First-principles data

BEEF-vdW gives NSc2Si2Y2 [I4/mmm] a volume of 20 Å³ per atom. DFT-r2SCAN gives GeLaPd [P6_3/mmc] a N(E) within ~0.2 eV of EF of 0.912 states/eV per atom, a free-carrier plasma energy averaged over all directions of 4.329 eV, an intraband plasma energy for polarisation parallel to the basal plane of 5.055 eV, a free-carrier plasma energy in the c direction of 2.263 eV, an orientationally averaged ρλ figure of merit of 12.55 10⁻¹⁶ Ω m² and a ρλ figure of merit for basal-plane transport of 10.10 10⁻¹⁶ Ω m². r2SCAN+D3(BJ) predicts that InSbS3 [C2/m] (-0.5% biaxial strain in the (100) plane) (remark: without LO-TO splitting) has a top zone-centre optical mode of 324 cm^-1. BEEF-vdW gives GeInSbSe [P3m1] an elastic stiffness coefficient c33 of 8.51 GPa, an elastic stiffness coefficient c44 of 7.39 GPa and a Poisson's ratio (Voigt–Reuss–Hill average) of 0.206.